Simulation summary

| Compound | Case | Method | Remark | Result |
|---|---|---|---|---|
| reaction H2* → 2 H* on Ru(0001) precovered with 2.9 tmm per nm² | 1.02 nm² cell, tmm: trimethylenemethane | RPBE//rev-vdW-DF2 | not checked against measurements; an adsorbed state may be short-lived | reaction energy (each species adsorbed separately) -0.48 eV |
| hydroxylated α-cristobalite SiO2(101) with 4.9 single silanols per nm² | reaction O-Zr(C5H5)(NMe2)2* + H → O-Zr(C5H5)(NMe2)* + HNMe2 (ligand's removal by a hydrogen atom; following O-H* + ZrCp(NMe2)3 → O-Zr(C5H5)(NMe2)2* + HNMe2; the grafted Zr is bonded to one O of the surface), A = 1.63 nm² per surface cell | rev-vdW-DF2//r2SCAN+rVV10 | not checked against measurements | reaction energy (from the separated reactants to the separated products, at the best site found) -0.64 eV |
| Langmuir–Hinshelwood step CH* + O* → C* + OH* on Mo(111) | - | RPBE//rev-vdW-DF2 | not checked against measurements | reaction energy (each species adsorbed separately) 0.40 eV |
| ligand-dissociation step Ir(cyclo[C(CHCH3)CHCHCHCH])* ⟶ Ir* + cyclo[C(CHCH3)CHCHCHCH]* at the Ir(211) surface | - | r2SCAN+rVV10//rev-vdW-DF2 | this method puts whole depositions too far uphill | reaction energy (each species adsorbed separately) 0.42 eV |